Simulation summary

PBE+D3 gives Al2GaInO6 in R3, rhombohedral a mixing energy relative to GaAlO3 and InAlO3 in the R3c structure of 16.64 meV atom⁻¹.

MACE-MPA-0 (machine-learned potential) gives Al4GaIn3O12 in R3, rhombohedral (remark: doubtful: the cell and its end members may not have kept one structure) a mixing energy relative to GaAlO3 and InAlO3 in the R3c structure of 14.84 meV atom⁻¹.